DFT results

HfO₂ (hafnium(IV) oxide) (space group Pmn2₁, #31), (100) facet, 6.8 Å film by DFT-HSE06 -> electron affinity (EA) 1.7 eV [experimental value: HfO2 (phase not stated): electron affinity = 2.5 eV]